First-principles data

Q: What does DFT-PBEsol give for Na<sub>4</sub>Ag<sub>2</sub>Br<sub>5</sub>Cl [Cmmm, #65]?
A: The longitudinal wave speed c<sub>L</sub> in a polycrystal is 3.215 km/s, the transverse acoustic velocity v<sub>T</sub> in polycrystalline form is 1.675 km/s and the Debye characteristic temperature from elastic data is 192.9 K.

Q: What does DFT-r2SCAN give for Ba<sub>2</sub>LaNbO<sub>6</sub> [C2/m, #12] (+2% strain along [010], no Poisson relaxation)?
A: The mean nearest-neighbour distance is 2.189 Å, the minimum first-shell coordination distance d<sub>min</sub> of Nb is 2.005 Å and the longest Nb–neighbour distance in the first coordination sphere is 2.017 Å.

Task: estimate the mTASK result for Mg<sub>3</sub>Cd<sub>2</sub>ZnO<sub>6</sub> [Amm2, #38].
Answer: electron effective mass m* 0.36 m0

Q: What does DFT-r2SCAN give for TiMoN2 [Amm2] (on the lattice of WMoN2) (remark: doubtful)?
A: The electrical resistivity at 300 K is 42.2 μΩ·cm.

Task: estimate the DFT-PBEsol result for CaHfF<sub>6</sub> [Fm-3m, #225].
Answer: min. optical phonon freq. at Γ (imag. as negative) 23.29 cm-1

Task: estimate the PET-MAD-S 1.6 (machine-learned potential) result for In<sub>4</sub>SnS<sub>3</sub> [I4/mmm, #139] (fixed In<sub>4</sub>GeS<sub>3</sub> cell).
Answer: min. optical phonon freq. at Γ (imag. as negative) 27.10 cm-1

Q: What does DFT-r2SCAN give for CsK4CuO2S [P4/mmm] (on the lattice of RbK4CuO2S) (remark: without LO-TO splitting)?
A: The highest Γ-point phonon frequency is 676 cm-1.

Q: What does r2SCAN+SOC give for La<sub>2</sub>ScGe<sub>2</sub> [Immm, #71]?
A: The heat of formation is -0.85 eV/atom.

Task: estimate the HISS result for Ta2HfSnSe8 [C2/m].
Answer: DOS within ~0.4 eV of E<sub>F</sub> 0.216 states/eV per atom

Q: What does PET-OMAD-S (machine-learned potential) give for Cs2MgI2Br2 [I4/mmm]?
A: The G<sub>VRH</sub> is 5.26 GPa, the Young's modulus (Voigt–Reuss–Hill average) is 14.07 GPa, the elastic constant C<sub>11</sub> is 29.74 GPa, the elastic constant C<sub>12</sub> is 10.68 GPa, the elastic constant C<sub>13</sub> is 6.55 GPa and the elastic constant C<sub>33</sub> is 24.45 GPa.

Task: estimate the PBEsol+DMFT result for MgNi [P4/mmm, #123].
Answer: largest lasting magnetic moment of any d shell in the paramagnetic regime 0.071 μ_B, max. instantaneous d moment 0.858 μ_B and quasiparticle mass enhancement factor m*/m<sub>b</sub> 1.255

Q: What does DFT-r2SCAN give for FePd [I4<sub>1</sub>/amd, #141] (biaxial ε<sub>∥</sub> = +0.5%, (001) plane)?
A: The atomic volume is 13.8 A^3/atom.

Experiment gives MgSeO4 (phase not stated) a formation enthalpy of -968.51 kJ/mol (298 K).
Task: estimate the rev-vdW-DF2 result for MgSeO<sub>4</sub> [I-4, #82] (remark: doubtful: it includes the strain energy of another functional's geometry).
Answer: heat of formation -1.46 eV/atom

Q: What does DFT (LDA) give for Ca<sub>3</sub>SiO<sub>5</sub> [P-43m, #215] (fixed Ca<sub>3</sub>GeO<sub>5</sub> cell)?
A: The static relative permittivity is 13.0.

Q: What does PET-OMat-S (machine-learned potential) give for Pb<sub>2</sub>SnSTe<sub>2</sub> [P-3m1, #164] (remark: without LO-TO splitting)?
A: The highest Γ-point phonon frequency is 172 cm-1.

Task: estimate the DFT-r2SCAN result for Ga<sub>2</sub>GeS [I-42d, #122].
Answer: heat of formation -0.39 eV/atom

Task: estimate the DFT-r2SCAN result for Sr<sub>2</sub>ZnCdO<sub>2</sub>Te<sub>2</sub> [Cm, #8].
Answer: m<sub>h</sub>* (harmonic average over directions) 0.414 m0, ω<sub>max</sub>(Γ) of the simulation cell 496.6 cm-1 and energy relative to the composition-weighted average of SrZnOTe and SrCdOTe in their Cmc21 forms -6.752 meV per atom

Q: What does mBEEF give for CuInSn [P4<sub>2</sub>/mmc, #131]?
A: The DOS within ~0.4 eV of E<sub>F</sub> is 0.320 states/eV per atom.

Task: estimate the DFT-PBEsol result for Ag<sub>2</sub>GeS<sub>3</sub> [Cc, #9] (biaxial ε<sub>∥</sub> = +0.5%, (010) plane) (remark: without LO-TO splitting).
Answer: highest Γ-point phonon frequency 398 cm-1

Q: What does B3PW91 give for BaBiO<sub>2</sub>Br [I4mm, #107] (fixed BaBiO<sub>2</sub>I cell)?
A: The theoretical min. direct gap is 3.767 eV.

Q: What does DFT-HSE06 give for Zr<sub>4</sub>N<sub>3</sub> [I4/mmm, #139]?
A: The theoretical energy gap is 0.00 eV.

Task: estimate the DFT-r2SCAN result for rhombohedral BiAlO<sub>3</sub> (shear strain of +2.25% between the [1-100] and [11-20] directions).
Answer: mean nearest-neighbour distance 1.953 Å, minimum first-shell coordination distance d<sub>min</sub> of O 1.865 Å and longest O–neighbour distance in the first coordination sphere 2.001 Å

Q: What does PBEsol+U give for SrZn<sub>2</sub>O<sub>3</sub> [Immm, #71]?
A: The orientationally averaged electronic relative permittivity ε<sub>r</sub>,∞ is 4.400 and the direction-averaged n(0) is 2.098.

Q: What does DFT-HSE06 give for HgZnSe<sub>2</sub> [P-4m2, #115]?
A: The theoretical min. direct gap is 0.890 eV.